Calculated properties

[r²SCAN] Ru5Si4W (space group P4/mmm): shear modulus (Hill average) = 121.6 GPa, Young's modulus (Hill average) = 320.5 GPa, elastic constant C11 = 552.1 GPa, elastic constant C12 = 146.1 GPa, elastic constant C13 = 183.5 GPa, elastic constant C33 = 502.3 GPa
[PET-OMAD-S (machine-learned potential)] BiInTeZn (space group R3m): shear modulus (Hill average) = 16.95 GPa, Young's modulus (Hill average) = 44.29 GPa, elastic constant C11 = 62.32 GPa, elastic constant C12 = 26.54 GPa, elastic constant C13 = 22.70 GPa, elastic constant C33 = 74.75 GPa
[PET-OMat-S (machine-learned potential)] AsPt5Y (space group P4/mmm): shear modulus (Hill average) = 55.88 GPa, Young's modulus (Hill average) = 151.2 GPa, elastic constant C11 = 234.0 GPa, elastic constant C12 = 146.2 GPa, elastic constant C13 = 134.3 GPa, elastic constant C33 = 239.7 GPa
[MACE-MPA-0 (machine-learned potential)] Fe2Ni9Si (space group P4/mmm): shear modulus (Hill average) = 96.29 GPa, Young's modulus (Hill average) = 250.4 GPa, elastic constant C11 = 291.3 GPa, elastic constant C12 = 161.7 GPa, elastic constant C13 = 169.8 GPa, elastic constant C33 = 293.5 GPa
[r²SCAN] HfAl2F8 (space group C2/m), on the lattice of HfGa2F8: shear modulus (Hill average) = 30.30 GPa, Young's modulus (Hill average) = 74.08 GPa, Poisson's ratio (Hill average) = 0.223, longitudinal speed of sound in a polycrystal = 4.502 km/s, transverse speed of sound in a polycrystal = 2.689 km/s
[r²SCAN] Al2As3Bi3Ga4 (space group P3m1), cell parameters taken from Ga4Al2As3Sb3: shear modulus (Hill average) = 33.99 GPa, Young's modulus (Hill average) = 87.34 GPa, elastic constant C11 = 119.6 GPa, elastic constant C12 = 44.06 GPa, elastic constant C13 = 37.43 GPa, elastic constant C33 = 131.8 GPa
[GGA-PBEsol] Mg3STe2 (space group Imm2): shear modulus (Hill average) = 13.50 GPa, Young's modulus (Hill average) = 36.60 GPa, Poisson's ratio (Hill average) = 0.355, longitudinal speed of sound in a polycrystal = 4.205 km/s, transverse speed of sound in a polycrystal = 1.991 km/s
[PET-OMat-S (machine-learned potential)] Ni3O8SbZn2 (space group R-3m) (remark: not the ground state): shear modulus (Hill average) = 61.92 GPa, Young's modulus (Hill average) = 163.0 GPa, elastic constant C11 = 230.2 GPa, elastic constant C12 = 111.6 GPa, elastic constant C13 = 92.29 GPa, elastic constant C33 = 280.9 GPa
[PET-OMAD-S (machine-learned potential)] Nb8Tl (space group I4/mmm): shear modulus (Hill average) = 29.17 GPa, Young's modulus (Hill average) = 82.00 GPa, elastic constant C11 = 167.1 GPa, elastic constant C12 = 138.5 GPa, elastic constant C13 = 122.4 GPa, elastic constant C33 = 206.0 GPa
[PET-MAD-S 1.6+D3(BJ) (machine-learned potential)] BaLiLuTe3 (space group P2_1/m): shear modulus (Hill average) = 22.05 GPa, Young's modulus (Hill average) = 54.83 GPa, Poisson's ratio (Hill average) = 0.243, longitudinal speed of sound in a polycrystal = 3.284 km/s, transverse speed of sound in a polycrystal = 1.913 km/s, elastic Debye temperature = 198.5 K
[SevenNet-0 (machine-learned potential)] Ga2MgSc4Zn (space group P4/mmm): shear modulus (Hill average) = 14.01 GPa, Young's modulus (Hill average) = 39.49 GPa, elastic constant C11 = 93.22 GPa, elastic constant C12 = 51.50 GPa, elastic constant C13 = 70.40 GPa, elastic constant C33 = 83.89 GPa
[PET-OMat-S (machine-learned potential)] HfNZr2 (space group Immm): shear modulus (Hill average) = 36.96 GPa, Young's modulus (Hill average) = 101.4 GPa, Poisson's ratio (Hill average) = 0.371, longitudinal speed of sound in a polycrystal = 4.582 km/s, transverse speed of sound in a polycrystal = 2.072 km/s, elastic Debye temperature = 265.0 K
[PET-OMAD-S (machine-learned potential)] MgPb3Se3Te (space group Pm): shear modulus (Hill average) = 18.93 GPa, Young's modulus (Hill average) = 48.58 GPa, Poisson's ratio (Hill average) = 0.283, longitudinal speed of sound in a polycrystal = 2.889 km/s, transverse speed of sound in a polycrystal = 1.590 km/s, elastic Debye temperature = 173.7 K
[PET-OMat-S (machine-learned potential)] CoLiSnTi (space group F-43m), cell parameters taken from LiTiRhSn: shear modulus (Hill average) = 46.71 GPa, Young's modulus (Hill average) = 117.9 GPa, elastic constant C11 = 141.9 GPa, elastic constant C12 = 52.70 GPa, elastic constant C44 = 48.17 GPa, Poisson's ratio (Hill average) = 0.262
[PET-OMat-S (machine-learned potential)] Fe3MnNi12 (space group P4/mmm), cell parameters taken from MnPd3Ni12: shear modulus (Hill average) = 75.44 GPa, Young's modulus (Hill average) = 191.7 GPa, elastic constant C11 = 201.7 GPa, elastic constant C12 = 109.2 GPa, elastic constant C13 = 107.5 GPa, elastic constant C33 = 201.6 GPa
[GGA-PBEsol] PbY2 (space group P4/nmm): shear modulus (Hill average) = 36.06 GPa, Young's modulus (Hill average) = 89.75 GPa, elastic constant C11 = 90.19 GPa, elastic constant C12 = 44.29 GPa, elastic constant C13 = 31.31 GPa, elastic constant C33 = 136.4 GPa
[PET-MAD-S 1.6 (machine-learned potential)] AlAuV2 (space group I4/mmm), cell parameters taken from Ta2AuAl: shear modulus (Hill average) = 54.11 GPa, Young's modulus (Hill average) = 137.2 GPa, elastic constant C11 = 143.7 GPa, elastic constant C12 = 94.25 GPa, elastic constant C13 = 57.41 GPa, elastic constant C33 = 180.5 GPa
[SevenNet-0 (machine-learned potential)] HfO6Sr2Zr (space group C2/m): shear modulus (Hill average) = 82.26 GPa, Young's modulus (Hill average) = 210.0 GPa, Poisson's ratio (Hill average) = 0.276, longitudinal speed of sound in a polycrystal = 6.475 km/s, transverse speed of sound in a polycrystal = 3.600 km/s, elastic Debye temperature = 493.5 K
[PET-OMAD-S (machine-learned potential)] Hf2P4Pd4Ti (space group Pm): shear modulus (Hill average) = 58.51 GPa, Young's modulus (Hill average) = 155.7 GPa, Poisson's ratio (Hill average) = 0.331, longitudinal speed of sound in a polycrystal = 5.035 km/s, transverse speed of sound in a polycrystal = 2.532 km/s, elastic Debye temperature = 337.0 K
[Stillinger-Weber (force field)] Cd4S5Zn (space group I-4m2): shear modulus (Hill average) = 37.12 GPa, Young's modulus (Hill average) = 93.70 GPa, elastic constant C11 = 126.3 GPa, elastic constant C12 = 30.84 GPa, elastic constant C13 = 42.64 GPa, elastic constant C33 = 106.2 GPa
[PET-OMat-S (machine-learned potential)] Co3Nb (space group I4/mmm): shear modulus (Hill average) = 96.93 GPa, Young's modulus (Hill average) = 249.2 GPa, elastic constant C11 = 283.3 GPa, elastic constant C12 = 157.2 GPa, elastic constant C13 = 149.1 GPa, elastic constant C33 = 265.6 GPa
[SevenNet-0 (machine-learned potential)] GeLa2Ru4Sb3 (space group P-4m2): shear modulus (Hill average) = 26.00 GPa, Young's modulus (Hill average) = 72.93 GPa, elastic constant C11 = 160.6 GPa, elastic constant C12 = 97.93 GPa, elastic constant C13 = 113.9 GPa, elastic constant C33 = 150.3 GPa
[GGA-PBEsol] As3Ga4P (space group P-43m): shear modulus (Hill average) = 45.64 GPa, Young's modulus (Hill average) = 113.4 GPa, elastic constant C11 = 116.0 GPa, elastic constant C12 = 52.03 GPa, elastic constant C44 = 57.91 GPa
[GGA-PBEsol] AgO2Y (space group P6_3/mmc): shear modulus (Hill average) = 30.87 GPa, Young's modulus (Hill average) = 85.14 GPa, elastic constant C11 = 177.6 GPa, elastic constant C12 = 63.23 GPa, elastic constant C13 = 83.06 GPa